DFT results

With TASK, we obtain for Ba2RuFeO6 (space group Fm-3m) a net moment of 0.47 μB/atom.
Calculations on Co2Fe3Mn (space group Pm) with optB88-vdW yield a density of states within about 0.2 eV of the Fermi level of 1.178 states/eV per atom, a spin polarisation near the Fermi level of 11.59 % and a largest spin moment on one atom of 2.479 μB.
Calculations on Co5Cr (space group P4/mmm) with LDA (remark: doubtful: it includes the strain energy of another functional's geometry) yield an energy relative to the Cmmm structure of 33.11 meV/atom.
With HSE06, we obtain for NbCu3S4 (space group I-42m) (lattice fixed to that of Cu3NbSe4) a calculated band gap of 1.38 eV.
With GGA-PBEsol, we obtain for InCu2AuCo2 (space group P3m1) (under 8 GPa) a net moment of 0.33 μB/atom.
With rSCAN, we obtain for MoRb4S4 (space group P-43m) (+3.6% shear deformation between [110] and [001]) a net moment of 0.22 μB/atom.
With r²SCAN+D3(BJ), we obtain for ordered PtSe1.2Te0.8 (space group P-3m1) a density of states within about 0.4 eV of the Fermi level of 0.333 states/eV per atom.
With rVV10, we obtain for SiBi4Se7 (space group P-3m1) (-1.5% biaxial strain in the (0001) plane) a calculated smallest direct gap of 0.284 eV.
With DD-r²SCANH, we obtain for Ba3SSe2 (space group Immm) (+4.5% shear deformation between [001] and [100]) a calculated smallest direct gap of 3.607 eV.
With r²SCAN+rVV10, we obtain for HgAgPS4 (space group I-4) a volume of 23.8 Å³/atom.
With PET-OMat-S (machine-learned potential), we obtain for HfK2Cs2Se4 (space group C222) (remark: without LO-TO splitting) a top optical phonon of 232 cm-1.
With LDA, we obtain for ordered Ba0.25Ca0.75MgBiH (space group I4mm) (remark: doubtful: the gap is so narrow that the bands may be crossed or inverted) a calculated band gap of 0.08 eV.
Calculations on HfMn2P2 (space group I4/mmm) with GGA-PBEsol yield a volume of 12.7 Å³/atom.
Calculations on TaNa2CsSe3O (space group Cm) (under 3 GPa) with RS-DDH yield a calculated smallest direct gap of 4.205 eV.
In experiments on unstrained Bi2Se3 (tetradymite type, R-3m), the band gap is 0.28 eV. With r²SCAN0, we obtain for guanajuatite (Bi2Se3) (+0.75% [010] uniaxial strain) a calculated band gap of 2.35 eV.
Calculations on TiMo2TaSe8 (space group P-6m2) with HSE06 yield a density of states within about 0.4 eV of the Fermi level of 0.199 states/eV per atom.